{"compound": "Li2PtH6 (lithium hexahydridoplatinate(IV))", "space_group": "No. 225", "system": "+3.6% (001) biaxial strain, out-of-plane dimension fixed", "method": "TPSSh", "calculated minimum direct band gap [eV]": 5.405}
{"compound": "Al3PSb2", "space_group": "No. 119", "system": "under biaxial strain of +1% in the (110) plane", "method": "AM05", "calculated minimum direct band gap [eV]": 0.754}
{"compound": "Al4NAs2Sb", "space_group": "No. 121", "system": "pressurized to 0.5 GPa", "method": "PBEsol+D3", "calculated minimum direct band gap [eV]": 1.034}
{"compound": "Cs2MgC2O6", "space_group": "No. 166", "method": "GW (G0W0 from PBEsol)", "calculated minimum direct band gap [eV]": 5.354}
{"compound": "Au2InAlS2Se2", "space_group": "No. 1", "method": "rev-vdW-DF2", "calculated minimum direct band gap [eV]": 1.338}
{"compound": "Al2CO (aluminum monoxycarbide)", "space_group": "No. 166", "system": "under biaxial strain of +2.25% in the (10-10) plane", "method": "GW (G0W0 from r²SCAN)", "calculated minimum direct band gap [eV]": 1.836}
{"compound": "ordered Sn0.375Si0.625", "space_group": "No. 160", "method": "DFT-HSE06", "calculated minimum direct band gap [eV]": 0.578}
{"compound": "Ga4PAs2Sb", "space_group": "No. 82", "method": "DFT-HSE06", "calculated minimum direct band gap [eV]": 1.178}
{"compound": "B4P3N", "space_group": "No. 44", "method": "r²SCAN+rVV10", "calculated minimum direct band gap [eV]": 0.879}
{"compound": "CdAlSbSe", "space_group": "No. 160", "system": "-3% (0001) biaxial strain, out-of-plane dimension fixed", "method": "GW (G0W0 from HSE06)", "calculated minimum direct band gap [eV]": 1.644}
{"compound": "cesium lanthanum telluride (CsLaTe2)", "space_group": "No. 160", "system": "under uniaxial strain of +1.2% in the [11-20] direction", "method": "DFT-PBEsol", "calculated minimum direct band gap [eV]": 2.000}
{"compound": "Rb4HCl2Br", "space_group": "No. 10", "system": "+1% [100] uniaxial strain, lateral dimensions fixed", "method": "LDA (VWN)", "calculated minimum direct band gap [eV]": 3.305}
{"compound": "RbIF2", "space_group": "P63/mmc", "system": "on the lattice of CsIF2", "method": "DFT-r2SCAN", "calculated minimum direct band gap [eV]": 2.814}
{"compound": "Ag8SF6", "space_group": "No. 148", "system": "under biaxial strain of +0.5% in the (10-10) plane", "method": "DFT-HSE06", "calculated minimum direct band gap [eV]": 1.304}
{"compound": "cesium rubidium iridium oxide (CsRb2Ir3O6)", "space_group": "No. 8", "method": "DFT-HSE06", "calculated minimum direct band gap [eV]": 3.614}
{"compound": "GeBiSe3", "space_group": "No. 148", "method": "rev-vdW-DF2", "remark": "doubtful: the gap is so narrow that the bands may be crossed or inverted", "calculated minimum direct band gap [eV]": 0.115}